Simulation summary

| formula | space group | case | theory | remark | top zone-centre optical mode [cm⁻¹] |
|---|---|---|---|---|---|
| ZrPbO4 | No. 65 | - | PBEsol | without LO-TO splitting | 691 |
| sodium hexachlorotitanate | No. 164 | - | PET-OMat-S (machine-learned potential) | doubtful: it relaxed to a cell whose proportions differ from the given one's by over 8%; without LO-TO splitting | 339 |
| ordered Sn0.25Si0.75 | No. 156 | - | r2SCAN | without LO-TO splitting | 466 |
| Cu2CdZrS2Se2 | No. 42 | - | SevenNet-0 (machine-learned potential) | without LO-TO splitting | 332 |
| cadmium metatantalate | No. 44 | - | MACE-MPA-0 (machine-learned potential) | without LO-TO splitting | 890 |
| TaNiSi | No. 216 | at 15 GPa | MACE-MPA-0 (machine-learned potential) | without LO-TO splitting | 349 |
| TiTaV2Ge2 | P4mm | - | PBEsol | without LO-TO splitting | 329 |
| In7P2Sb5 | No. 160 | - | PBEsol | without LO-TO splitting | 298 |